HSE06 (partly with r2SCAN force constants) + T-matrix and Boltzmann transport predicts that Ge-site Rh (Rh_Ge) in zinc-blende GeSi (ordered supercell, q = 0, 1 unpaired e⁻, 1×10²⁰ defects/cm³, 300 K, RTA solution of the BTE) (remark: the same calculation in r2SCAN missed its lab check; leaves out scattering by the defect's spin or reorientation; rough, as its electronic state depends on the k-points; the real, disordered material conducts heat much less well) has a phonon frequency (below which 50% of the heat is carried) of 3.1 THz and a phonon mean free path (below which 50% of the heat is carried) of 69 nm.

r2SCAN + T-matrix and Boltzmann transport predicts that Er on C's site in C (Fd-3m) (charge +1, no free-carrier scattering, 1e20 defects/cm³, 300 K, relaxation-time approximation) (remark: this method missed its lab check on dopants that give free carriers; may not be converged in the phonon mesh; rough, as its electronic state depends on the k-points; its structure depends on the supercell's size) has a phonon frequency (below which 50% of the heat is carried) of 13 THz and a phonon mean free path (below which 50% of the heat is carried) of 83 nm.

HSE06 (partly with r2SCAN force constants) + T-matrix and Boltzmann transport predicts that Ni on Hf's site in monoclinic HfO2 (P21/c) (charge -2, 2 unpaired electrons, no free-carrier scattering, 1e20 defects/cm³, 300 K, relaxation-time approximation) (remark: the same calculation in r2SCAN missed its lab check on dopants that give free carriers; the defect's scattering is probably a little low; leaves out scattering by the defect's spin or reorientation; the host's anharmonic force constants fit less well than usual) has a phonon frequency (below which 50% of the heat is carried) of 2.2 THz and a phonon mean free path (below which 50% of the heat is carried) of 39 nm.

PBEsol (partly with r2SCAN force constants) + T-matrix and Boltzmann transport gives interstitial Al in diamond cubic Si (Fd-3m) (charge +2, 1 unpaired electron, no free-carrier scattering, 1e20 defects/cm³, 300 K, relaxation-time approximation) (remark: the same calculation in r2SCAN missed its lab check on dopants that give free carriers; leaves out scattering by the defect's spin or reorientation) a phonon frequency (below which 50% of the heat is carried) of 1.7 THz and a phonon mean free path (below which 50% of the heat is carried) of 1300 nm.